Compound, Space group, System, Functional, Remark, Result
HfNbTi2Si4, Pmm2, at 6 GPa, DFT-PBE, -, density of states within about 0.2 eV of the Fermi level 0.562 states/eV per atom
Nb2PtNiSi2, R-3m, on the lattice of Nb2CoNiSi2, vdW-DF-cx, -, density of states within about 0.2 eV of the Fermi level 0.717 states/eV per atom
GeSiCSn, Pmm2, -, DFT-PBE, -, density of states within about 0.2 eV of the Fermi level 0.287 states/eV per atom; mean Fermi velocity 7.999 10⁵ m/s
AlAg, R-3m, -, DFT (LDA), -, density of states within about 0.2 eV of the Fermi level 0.339 states/eV per atom; mean Fermi velocity 9.344 10⁵ m/s
LaNi2Sn2, I4/mmm, -, WC, -, density of states within about 0.2 eV of the Fermi level 0.820 states/eV per atom
CuBiS3, R-3c, at 6 GPa, DFT-PBEsol, doubtful, density of states within about 0.2 eV of the Fermi level 0.359 states/eV per atom
Pd4S, P-421c, -, DFT-r2SCAN, -, density of states within about 0.2 eV of the Fermi level 0.507 states/eV per atom
L12 trinickel silicide, -, at 2.5 GPa, WC, doubtful, density of states within about 0.2 eV of the Fermi level 0.447 states/eV per atom
anti-rutile dititanium nitride, -, -0.5% biaxial strain in the (001) plane, SCAN, -, density of states within about 0.2 eV of the Fermi level 0.459 states/eV per atom
ZrTiSi2, Cmmm, -, DFT-PBE, -, density of states within about 0.2 eV of the Fermi level 0.562 states/eV per atom
westerveldite (iron arsenide), -, -0.75% biaxial strain in the (100) plane, DFT-PBE, doubtful, density of states within about 0.2 eV of the Fermi level 0.204 states/eV per atom
Al3In, I4/mmm, +2% biaxial strain in the (001) plane, DFT-PBEsol, -, density of states within about 0.2 eV of the Fermi level 0.418 states/eV per atom; mean Fermi velocity 13.37 10⁵ m/s
Mn4NiZn5, Cmmm, +3% biaxial strain in the (001) plane, DFT-PBE, -, density of states within about 0.2 eV of the Fermi level 0.648 states/eV per atom; spin polarisation near the Fermi level -31.66 %; largest spin moment on one atom 2.880 μB
Sr2NbSnO6, I4/m, -, DFT-PBE, -, density of states within about 0.2 eV of the Fermi level 0.178 states/eV per atom
HfNi2Si2, I4/mmm, -, DFT (LDA), -, density of states within about 0.2 eV of the Fermi level 0.524 states/eV per atom
In4NPAs2, P-42m, at 2 GPa, optB88-vdW, doubtful, density of states within about 0.2 eV of the Fermi level 0.067 states/eV per atom